{"formula": "Pt3Nb2S8", "sg": "#55", "xc": "r2SCAN+rVV10", "average volume per atom [Å³/atom]": 19.9}